1. Au6 Cu5 Ni1 (Immm, orthorhombic), (0 0 1) facet, 11.9 Å thick: PBEsol WF 4.99 eV